| Compound | Space group | Method | Bulk modulus [GPa] | measured |
|---|---|---|---|---|
| Ca4Lu2O7 | P-1 | r²SCAN | 111 | - |
| ZrIn₃Sc₂CuNa₄S₁₂ | C2/m | r2SCAN+rVV10 | 57 | - |
| IrNi₂La₂ | Cmce | r²SCAN | 101 | - |
| Mg11GeSe8S4 | R-3m | r²SCAN | 70 | - |
| high-temperature clinoenstatite (MgSiO₃) | - | r²SCAN | 120 | bulk modulus = 104 GPa (clinoenstatite HP-C2/c, high-pressure phase) |
| AlSc₂Te | Cmcm | r²SCAN | 68 | - |
| Al₄Cu₃O₈ | P-1 | r2SCAN+U | 175 | - |
| AgCu3Al4O8 | R-3m | r²SCAN | 184 | - |
| Cu₂Te₂Se | P-1 | r²SCAN | 37 | - |
| PtRbCs₃Te | Pmn2₁ | r2SCAN+rVV10 | 15 | - |
| ZrMg₆O₈ | Fm-3m | r²SCAN | 137 | - |
| MoWMg₂N₄ | Pbcm | r²SCAN | 270 | - |
| Ti₆Fe₆Zn₁₁O₃₂ | R3 | r2SCAN+U | 171 | - |
| Ti12Pt2Au4C9 | R-3m | r²SCAN | 204 | - |
| Ti₂B | Fm-3m | r²SCAN | 137 | - |
| Ca₄N₂Cl | R-3m | r2SCAN+rVV10 | 48 | - |